Calculated properties

PBE0@PBE predicts that a sheet of Hf2ZrSe6 (P-31m) (1 layer) has an ionization energy of 6.29 eV.
PBEsol predicts that an isolated sheet of MnZnCl4 has a largest spin moment on one atom of 4.422 μB.
LDA gives the (100) facet of Li3Ga2AlO6 (C2/m) (8.6 Å film) an electron affinity of 3.38 eV.
HSE03 gives the (001) surface of HfPdSi (Pnma) (15.2 Å film) (remark: doubtful: the step to a band edge, which was taken from another method's bands, may not hold here) a theoretical band gap of 0.00 eV.
PET-MAD-S 1.6 (machine-learned potential) predicts that YInV2O8 (I-4) has a volume of 11.4 Å³ per atom.
PBE gives Sc2AlN3 (I4/mmm) a lattice constant a of 3.125 Å, a lattice constant c of 13.06 Å, a density of 4.137 g/cm³, a mean distance to the nearest neighbour of 2.101 Å and a shortest distance between two atoms of 2.080 Å.
HSE06 gives the (100) facet of Mg3SSeTe (Imm2) (4.3 Å film) (remark: doubtful: the cells may differ in a second way, such as a distortion that only some of them made, so their differences needn't come from the stated change) a theoretical band gap of 3.32 eV.
PBEsol gives Pb2HfTiO6 (Pmm2) a theoretical widest gap near the Fermi level of 2.317 eV and a theoretical gap between filled and empty levels of 2.317 eV.
PBE gives a neutral yttrium vacancy (VY) in YAl2N3 (P-3m1) (24-atom cell) (remark: doubtful: the moment doesn't fit the electron count, so bands are partly filled on this k-mesh) a theoretical widest gap near the Fermi level of 0.733 eV and a theoretical gap between filled and empty levels of 0.000 eV.
r2SCAN gives the (110) surface of zinc-blende CdSe (F-43m) (13.1 Å film) a theoretical band gap of 1.52 eV. Measurements on bulk CdSe (sphalerite, F-43m) find a band gap of 1.7 eV (300 K, direct).
PBEsol gives the (001) surface of beta-SbO2 (C2/c) (9.1 Å film) a surface energy of 1.24 J/m².
MACE-MPA-0+D3(BJ) (machine-learned potential) gives the (100) surface of Ga3Al2Sb5 (I-4m2) (6.6 Å film) a surface energy of 0.67 J/m².
r2SCAN gives Sn substituting for Zr in Hf2Zr2CN3 (R-3m) (1 in 8) a substitution energy of 6.63 eV.
SCAN predicts that PbTaSi2C2Ge2 (P2) (remark: doubtful: the average over energy may be far from the value at the Fermi level itself, and can even change the other way) has a density of states within about 0.4 eV of the Fermi level of 0.293 states/eV per atom.
revTPSS gives Cs4Te5Se (Cm) a theoretical band gap of 0.60 eV.
PBE predicts that the (11-20) facet of Y4CdAs4S (R3m) (4.5 Å film) has a surface energy of 0.17 J/m².
PBE predicts that the (0001) facet of low quartz (SiO2) (9.1 Å film) has an electron affinity of 4.35 eV. In the lab, SiO2 (amorphous) shows an electron affinity of 0.9 eV (300 K, approximate).
PBE+D3(BJ) gives a neutral tungsten vacancy (VW) (site 2 of 4) in W4Se7Te (P3m1) (36-atom cell, from the pure elements) a formation energy of 4.98 eV.
MACE-MPA-0 (machine-learned potential) predicts that the (100) facet of FeNiB2 (Pmn2_1) (4.6 Å film) has a surface energy of 2.45 J/m².
HSE03 predicts that an isolated sheet of Sb2Te3 (Pnma) (1 layer) has an ionization energy of 5.03 eV.
PBEsol gives YScInN3 (I4mm) (remark: doubtful) a static dielectric constant of 80.0.
PBEsol gives the (11-20) facet of MgZr (R-3m) (9.1 Å film) a work function of 3.45 eV.
HSE06@PBE gives the (110) facet of GaSb-I (12.8 Å film) an electron affinity of 3.76 eV. Experiment gives it an electron affinity of 4.06 eV (single crystal, (110) face, photoelectric threshold minus gap).
LDA gives a neutral interstitial hydrogen atom (H_i) in WMo3S7Te (P3m1) (36-atom cell, from the pure elements) (remark: doubtful: it includes the strain energy of another functional's geometry) a formation energy of 0.52 eV.